According to r²SCAN, a pair of substitutional titanium (replacing aluminum) and interstitial oxygen atoms in AlRu (space group Pm-3m) (CsCl structure, 108-atom host supercell) (remark: not checked against measurements; only an order of magnitude, with no vibrational entropy) has a log10 of the equilibrium association constant K = [XY]/([X][Y]) in dilute solution at 100 °C (pair and free-solute concentrations per host atom) of 3.9 and a log10 of the equilibrium association constant K = [XY]/([X][Y]) in dilute solution at 400 °C (pair and free-solute concentrations per host atom) of 2.5. At the r²SCAN level, the Cl-O pair (Cl on Rh's site and interstitial O) in Rh (space group Fm-3m) (108-site supercell) (remark: not checked against measurements; the interaction reaches far, so further shells and periodic images may matter; only an order of magnitude, with no vibrational entropy) shows a log10 of the equilibrium association constant K = [XY]/([X][Y]) in dilute solution at 100 °C (pair and free-solute concentrations per host atom) of 12.5 and a log10 of the equilibrium association constant K = [XY]/([X][Y]) in dilute solution at 400 °C (pair and free-solute concentrations per host atom) of 6.6. According to RPBE on rescaled r2SCAN geometries, the In-Ni complex formed by replacing two Ag atoms with one In and one Ni in Ag (space group Fm-3m) (108 atoms in the defect-free supercell) (remark: not checked against measurements; only an order of magnitude, with no vibrational entropy) has a log10 of the equilibrium association constant K = [XY]/([X][Y]) in dilute solution at 100 °C (pair and free-solute concentrations per host atom) of 2.2 and a log10 of the equilibrium association constant K = [XY]/([X][Y]) in dilute solution at 400 °C (pair and free-solute concentrations per host atom) of 1.7.